| Crystal | Space group | Case | Method | Result |
|---|---|---|---|---|
| chalcopyrite InAlAs2 | I-42d, tetragonal | arsenic 3d core state, reference: arsenic, in space group 166 | r2SCAN | core-level binding energy referenced to the VBM 40.00 eV; XPS chemical shift -1.70 eV; initial-state contribution to the core-level shift -2.07 eV; final-state relaxation component of ΔBE 0.37 eV |
| monoclinic Mg2CdSe3 | Cc, monoclinic | magnesium 2p3/2 core state | HSE06 | core-level binding energy referenced to the VBM 48.86 eV |
| monoclinic VF4 | P2_1/c, monoclinic | vanadium 2p3/2 core state | r²SCAN+U | core-level binding energy referenced to the VBM 517.04 eV |
| wurtzite-stannite Cu2CdGeS4 | Pmn21 | Cu 2p3/2 core level | HSE06 | core-level binding energy referenced to the VBM 929.46 eV |
| MgB4 | Pnma | B 1s core level | HSE06 | core-level binding energy referenced to the VBM 188.12 eV |
| tetragonal Ba7SrTi8O24 | I4mm, tetragonal | oxygen 1s core state | HSE06 | core-level binding energy referenced to the VBM 526.40 eV |
| beta-Si3N4 | P63/m | N 1s core level | HSE06 | core-level binding energy referenced to the VBM 395.35 eV |
| rhombohedral GaAl3O6 | R-3, rhombohedral | gallium 2p3/2 core state | HSE06 | core-level binding energy referenced to the VBM 1111.81 eV |
| Pb2ZrTiO6 | I4mm | Pb 4f7/2 core level | HSE06 | core-level binding energy referenced to the VBM 135.09 eV |
| hexagonal GeSb2Te4 | R-3m, rhombohedral | tellurium 3d core state, reference: NiTe2, in space group 164 | r2SCAN | core-level binding energy referenced to the VBM 572.59 eV; XPS chemical shift -0.03 eV; initial-state contribution to the core-level shift -0.30 eV; final-state relaxation component of ΔBE 0.27 eV |
| orthorhombic SrV2O6 | Pnma, orthorhombic | vanadium 2p core state, reference: vanadium, in space group 229 | r2SCAN | core-level binding energy referenced to the VBM 514.37 eV; XPS chemical shift 2.27 eV; initial-state contribution to the core-level shift 0.39 eV; final-state relaxation component of ΔBE 1.88 eV |
| orthorhombic Sn7GeO16 | Immm, orthorhombic | oxygen 1s core state | HSE06 | core-level binding energy referenced to the VBM 527.03 eV |
| Ba6Nb5S17 | P1 | Ba 3d core level, reference: barium, in space group 229 | r2SCAN | core-level binding energy referenced to the VBM 780.83 eV; XPS chemical shift 0.33 eV; initial-state contribution to the core-level shift -0.97 eV; final-state relaxation component of ΔBE 1.31 eV |
| monoclinic Ca2CrNbO6 | P2_1/c, monoclinic | chromium 2p3/2 core state | r²SCAN+U | core-level binding energy referenced to the VBM 577.41 eV |
| alpha-Zn3V2O8 | - | oxygen 1s core state | HSE06 | core-level binding energy referenced to the VBM 526.83 eV |
| chalcopyrite AgAlSe2 | - | silver 3d5/2 core state | HSE06 | core-level binding energy referenced to the VBM 364.92 eV |
| Cu2CdSnTe4 | I-42m | Te 3d5/2 core level | HSE06 | core-level binding energy referenced to the VBM 569.55 eV |
| orthorhombic Al4CO4 | Cmc2_1, orthorhombic | carbon 1s core state, reference: graphite, in space group 194 | r2SCAN | core-level binding energy referenced to the VBM 279.76 eV; XPS chemical shift -4.64 eV; initial-state contribution to the core-level shift -4.98 eV; final-state relaxation component of ΔBE 0.34 eV |
| trigonal BaZnO2 | P3_121, trigonal | zinc 2p core state, reference: zinc, in space group 194 | r2SCAN | core-level binding energy referenced to the VBM 1019.80 eV; XPS chemical shift -2.00 eV; initial-state contribution to the core-level shift -3.81 eV; final-state relaxation component of ΔBE 1.81 eV |
| orthorhombic Li3VO4 | Pmn2_1, orthorhombic | oxygen 1s core state | HSE06 | core-level binding energy referenced to the VBM 526.28 eV |
| rhombohedral Li8TaNb7O24 | R3, rhombohedral | niobium 3d core state, reference: niobium, in space group 229 | r2SCAN | core-level binding energy referenced to the VBM 204.37 eV; XPS chemical shift 2.07 eV; initial-state contribution to the core-level shift 0.23 eV; final-state relaxation component of ΔBE 1.84 eV |
| tetragonal TiSnO4 | I4_1md, tetragonal | oxygen 1s core state, reference: IrO2, in space group 136 | r2SCAN | core-level binding energy referenced to the VBM 528.24 eV; XPS chemical shift -1.76 eV; initial-state contribution to the core-level shift -3.05 eV; final-state relaxation component of ΔBE 1.29 eV |
| Sr3SiO | Pnma | Sr 3d5/2 core level | HSE06 | core-level binding energy referenced to the VBM 132.29 eV |
| orthorhombic BaCoOS | Cmcm, orthorhombic | cobalt 2p3/2 core state | HSE06 | core-level binding energy referenced to the VBM 776.98 eV |
| trigonal GeSiO4 | P3_121, trigonal | silicon 2p core state, reference: silicon, in space group 227 | r2SCAN | core-level binding energy referenced to the VBM 99.48 eV; XPS chemical shift 0.69 eV; initial-state contribution to the core-level shift -1.76 eV; final-state relaxation component of ΔBE 2.45 eV |
| ottemannite Sn2S3 | Pnma | Sn 3d5/2 core level | HSE06 | core-level binding energy referenced to the VBM 482.94 eV |
| monoclinic SnTa2O6 | C2/c, monoclinic | tantalum 4f core state, reference: tantalum, in space group 229 | r2SCAN | core-level binding energy referenced to the VBM 24.74 eV; XPS chemical shift 3.14 eV; initial-state contribution to the core-level shift 1.53 eV; final-state relaxation component of ΔBE 1.60 eV |
| orthorhombic Ta3N5 | Cmcm, orthorhombic | tantalum 4f7/2 core state | HSE06 | core-level binding energy referenced to the VBM 23.16 eV |
| karrooite (MgTi2O5) | Cmcm | Mg 2p core level, reference: magnesium, in space group 194 | r2SCAN | core-level binding energy referenced to the VBM 47.31 eV; XPS chemical shift -2.19 eV; initial-state contribution to the core-level shift -4.20 eV; final-state relaxation component of ΔBE 2.02 eV |
| chalcopyrite CuAlTe2 | - | tellurium 3d core state, reference: NiTe2, in space group 164 | r2SCAN | core-level binding energy referenced to the VBM 572.98 eV; XPS chemical shift 0.36 eV; initial-state contribution to the core-level shift -0.69 eV; final-state relaxation component of ΔBE 1.05 eV |
| hexagonal KAs4O6Br | P6/mmm, hexagonal | bromine 3d core state, reference: BiOBr, in space group 129 | r2SCAN | core-level binding energy referenced to the VBM 66.57 eV; XPS chemical shift 0.27 eV; initial-state contribution to the core-level shift 0.01 eV; final-state relaxation component of ΔBE 0.26 eV |
| double perovskite Ba2InNbO6 | - | niobium 3d core state, reference: niobium, in space group 229 | r2SCAN | core-level binding energy referenced to the VBM 204.71 eV; XPS chemical shift 2.41 eV; initial-state contribution to the core-level shift 0.59 eV; final-state relaxation component of ΔBE 1.82 eV |